Compound	Space group	Case	Method	Remark	Result
N3 Ti1 W1 Zr1	P-6, hexagonal	-	r2SCAN	-	phonon-induced electrical resistivity parallel to the basal plane at 300 K 39.22 μΩ·cm; phonon-induced electrical resistivity in the c direction at 300 K 54.06 μΩ·cm; electron-phonon coupling constant λ 0.442; conduction-electron mean free path at 300 K 4.021 nm
Al1 As2 In2 P1	Cm, monoclinic	-	PBEsol	-	calculated direct band gap 0.614 eV
O5 Sc2 Sr2	C2/m, monoclinic	-	PBEsol	-	hole effective mass (harmonic mean over directions) 1.391 m_e; shear modulus (VRH average) 44.29 GPa; Hill-averaged Young's modulus 113.4 GPa; Poisson's ratio (Hill) 0.280; vL (polycrystal) 5.739 km/s
pyrochlore indium pyrosilicate	-	-	r²SCAN+D3(BJ)-ATM	-	heat of formation -2.44 eV per atom
Ag1 Au1 Cu1 In1	I-4m2, tetragonal	-	PBEsol	-	wavenumber of the lowest-lying optical phonon at the Brillouin zone centre (negative if imaginary) 91.44 cm-1
Ag1 Y2	P4/mmm, tetragonal	-	PBEsol	-	heat of formation -0.22 eV per atom
Cd1 S2 Sn1	C2/m, monoclinic	-2.4% biaxial strain in the (001) plane	CHGNet 0.3.0 (machine-learned potential)	-	volume per atom 22.9 Å³/atom
ZnTiF6 (zinc fluorotitanate)	Fm-3m, cubic	-	SevenNet-0 (machine-learned potential)	-	volume per atom 15.2 Å³/atom
Al1 La1 Si2	P-3m1, trigonal	-	PBEsol	without LO-TO splitting	highest phonon wavenumber at q = 0 (without LO–TO splitting) 382 cm-1
InSbV2O8	P2	-	PBEsol	-	effective mass of electrons 1.58 m_e
Na1 O2 Tb1	I41/amd, tetragonal	-1% biaxial strain in the (001) plane	PBEsol	-	out-of-plane strain normal to (001) 1.295 %
As3 Cd1 Ge1 In2 Sb1	Cm, monoclinic	-1.5% uniaxial strain along [010]	PBEsol	without LO-TO splitting	highest phonon wavenumber at q = 0 (without LO–TO splitting) 249 cm-1